First-principles data

a regular Si atom (as a self-trapping site) near the interface of HfO2/nitrided SiO2 on Si(001), 2.3 Å into the amorphous SiO2 from interface 1, the upper (001) face of Si against SiO2, at a site bonded to 4 O, Fermi level at the VBM of Si; DFT-r2SCAN (remark: one site in one model; not checked against measurements); energy to form charge state 0 from the neutral as-built site: 0.00 eV